DFT results

GaN (P63/mmc) by CHGNet 0.3.0 (machine-learned potential) → total energy per atom referenced to the wurtzite (B4) structure 447.6 meV/atom